{"compound": "amorphous InGaZnO4 (cooled at 3 K/ps)", "system": "In atom (bonded to 6 O; 3.85 Å from the defect) at an O vacancy holding one H (charge +1; as H on metal; the missing O was bonded to 2 In and 1 Ga; nearest metals Ga at 1.9 Å, In at 2.0 Å, In at 2.4 Å, Ga at 3.3 Å and Zn at 3.4 Å)", "method": "r²SCAN", "remark": "not checked against measurements; a learned potential made the glass; without the cell's charged background, about 0.2 eV higher per unit of positive charge; with the core hole its sign may differ", "initial-state In 1s binding energy relative to the average for indium in the defect-free film [eV]": 0.31, "In 1s binding energy shift in the initial-state approximation, relative to the same atom without the defect [eV]": 0.06}